Compound & Space group & Theory & Mean distance from the Sc site to its 8 nearest neighbours [Å] \\
\hline
Sc2InSe4Cl & C2/m & PBEsol & 2.816 \\